Computed values

Calculations on Cs_Ba in barium silicide (BaSi₂) (space group No. 191) (substitution level 1/12) with DFT (PBEsol) yield an energy of substitution of 1.9 eV. With r2SCAN meta-GGA, we obtain for a film with its surfaces parallel to the (010) planes of scandium orthoaluminate (ScAlO₃) (roughly 8 angstroms thick, using the ordered phase's crystallographic axes, outermost scandium atoms replaced by yttrium) an E_vac − E_CBM of 1.2 eV. With r2SCAN meta-GGA, we obtain for In_Ga in AlGaBa (space group No. 129) (substitution level 1/8) a mean dopant–neighbour distance over the 4 closest atoms of 2.876 angstrom and a per-atom volume change ΔV/V_0 of 1.585 %. Calculations on Ag₃IrY₄ (space group No. 123) with PET-OMat-S (machine-learned potential) yield an incompressibility of 73 GPa. With SOGGA, we obtain for Pt₄Rh₄Mo (space group No. 139) an electronic DOS in a window of about ±0.2 eV centered on the Fermi energy of 0.988 states/eV per atom. Calculations on a neutral O interstitial in CaIrCoSi2 (space group I-4m2) (25-atom cell, from the pure elements) with DFT-LDA (remark: doubtful: it includes the strain energy of another functional's geometry) yield a formation enthalpy of -2.5 eV. Calculations on the (11-20) surface of LaNiGe (space group P63/mmc) (4.1 Å film) with HISS (remark: doubtful: it includes the strain energy of another functional's geometry) yield a surface energy per unit area of 1.4 J m⁻². Calculations on Mn₂PbBr₆ (space group No. 12) with r²SCAN+D3(BJ) yield a cell volume per atom of 30 Å^3/atom. With RS-DDH, we obtain for Fe_Be in zinc blende beryllium selenide (substitution level 1/27) a net spin magnetic moment per cell of 4 Bohr magnetons and a largest local magnetic moment (spin contribution) of 3.414 Bohr magnetons. Calculations on the IrScLiSb(110) surface (space group No. 216) (thickness t = 6.8 Å) with DFT (PBEsol) yield a calculated E_g of 0.0 eV. Calculations on Ni_Ag in AgAu₂Mn (space group No. 119) (substitution level 1/9) with DFT-LDA (remark: doubtful: it includes the strain energy of another functional's geometry) yield an energy of substitution of 0.0 eV. With r2SCAN meta-GGA, we obtain for Ge_Al (site 2 of 2) in ordered Sc₃In₀.₂₅Al₀.₇₅ (space group No. 123) (substitution level 1/6) an electronic DOS in a window of about ±0.4 eV centered on the Fermi energy of 1.338 states/eV per atom. With HSE06 hybrid DFT, we obtain for HfIr2In (space group I4/mmm) a calculated E_g of 0.0 eV. With PET-MAD-S 1.6 (machine-learned potential), we obtain for Pb_Al in CsCl-type AlPd (substitution level 1/16) an energy of substitution of 2.5 eV. With r²SCAN+SOC, we obtain for Ru substituting for Os in OsSi (space group Pm-3m) (1 in 16) an energy of substitution of -0.6 eV. Calculations on Co2AlGa3 (space group Pn-3m) with HSE06 hybrid DFT (remark: doubtful: it includes the strain energy of another functional's geometry) yield a ΔE_f of 0.0 eV/atom. With GAM, we obtain for S_O in Bi₂YbO₄I (space group No. 123) (substitution level 1/16) (remark: doubtful: it includes the strain energy of another functional's geometry) an energy of substitution of 2.8 eV. Experimentally, CoCs3Cl5 (I4/mcm) has an ordered moment of 3.2 μB (tetragonal, for Co, neutron diffraction). Calculations on CoCs₃Cl₅ (space group No. 140) with N12 yield a largest local magnetic moment (spin contribution) of 2.375 Bohr magnetons. With optB86b-vdW, we obtain for Al₂Cr (space group No. 141) a magnetic moment per atom of 0.8 μB per atom. With BLYP, we obtain for the NbTi₂CN₂(100) surface (space group No. 107) (thickness t = 7.6 Å) an electronic DOS in a window of about ±0.2 eV centered on the Fermi energy of 0.428 states/eV per atom. With DFT (PBEsol), we obtain for Cr₃CN (space group No. 63) a cell volume per atom of 9 Å^3/atom. Calculations on Ta_Hf (15-fold site) in Sn₂AlHf₅ (space group No. 15) (substitution level 1/20) with r2SCAN meta-GGA yield a unit-cell edge length a of 12.29 angstrom, a cell parameter along the b axis of 11.03 angstrom, a unit-cell edge length c of 5.496 angstrom, a mean dopant–neighbour distance over the 15 closest atoms of 3.234 angstrom and a per-atom volume change ΔV/V_0 of -0.808 %. With HSE06 hybrid DFT, we obtain for the PdTa₂(001) surface (space group No. 129) (thickness t = 9.3 Å) an electronic DOS in a window of about ±0.2 eV centered on the Fermi energy of 0.770 states/eV per atom. With HSEsol, we obtain for the ZnCd₂SeTe₂(100) surface (space group No. 119) (thickness t = 4.4 Å) a calculated E_g of 2.6 eV. With DFT (PBEsol), we obtain for the InPd₂Sr(101̄0) surface (space group No. 194) (thickness t = 4.0 Å) (remark: doubtful) a workfunction of 2.9 eV. Calculations on In₇Ir₂Ca (space group No. 139) with optB88-vdW yield a calculated E_g of 0.0 eV. With r2SCAN meta-GGA, we obtain for MgCu5 (space group F-43m) a unit-cell edge length a of 6.782 angstrom. With r2SCAN meta-GGA, we obtain for Nb₆W (space group No. 12) a mean bond length at the Nb site for 8-fold coordination of 2.841 angstrom. Calculations on neutral V_Hf (site 3 of 3) in Ga₆Hf₁₀C (space group No. 162) (34-atom cell, μ_i = μ_i(pure element)) with HSE06 hybrid DFT (remark: doubtful: it includes the strain energy of another functional's geometry) yield a formation enthalpy of 4.4 eV. With HSE06+D3, we obtain for HfZr2S3Se3 (space group R3) a calculated E_g of 1.3 eV. With r2SCAN meta-GGA, we obtain for BiCa₈As₃O₂ (space group No. 38) a cell volume per atom of 24 Å^3/atom. Calculations on CuRuCaSi₂ (space group No. 119) with r2SCAN meta-GGA yield a unit-cell edge length a of 4.017 angstrom, a unit-cell edge length c of 10.11 angstrom, a density ρ of 5.309 g/cm3, a mean distance to the closest neighbouring atom of 2.525 angstrom and a shortest nearest-neighbor distance of 2.380 angstrom.